formula & space group & system & functional & remark & zero-field splitting D (spin-spin part only) [MHz] & size of the zero-field splitting E (spin-spin part only) [MHz] \\
\hline
C & Fd-3m & vacancy of C next to interstitial H, charge 0, spin 3/2, about C3v symmetry & hybrid DFT (HSE06) & such values missed their lab check; a state with opposed spins is lower; not HSE06's ground state; not corrected for spin contamination & 2001 & 0.00 \\
low quartz (silicon dioxide) & - & Mg–N complex (MgSi–NO), charge state +1, total spin 1, approximate point group C1 & PBEsol on HSE06 geometries & such values missed their lab check; not corrected for spin contamination & 33377 & 304 \\
diamond cubic elemental silicon & - & vacancy–Li complex ($\mathrm{V_{Si}}$–$\mathrm{Li_{i}}$), defect charge +1, total spin 1, approximate point group Cs & r²SCAN on HSE06 geometries & such values missed their lab check; not corrected for spin contamination; values under 150 MHz may be the supercell's & 1252 & 38 \\
4H-carborundum & P6$_3$mc & Si monovacancy (VSi), 4H polytype, Si(h) site, q = -1, S = 3/2, ~C_3v & PBEsol on HSE06 geometries & such values missed their lab check; not corrected for spin contamination; values under 150 MHz may be the supercell's & 25 & 0.00 \\